First-principles data

r²SCAN predicts that Cl on a lattice site in metallic rhodium (Fm-3m) (108-site supercell) has a middle principal value of the elastic dipole tensor of 6.9 eV and a highest principal value of the elastic dipole tensor of 7.3 eV.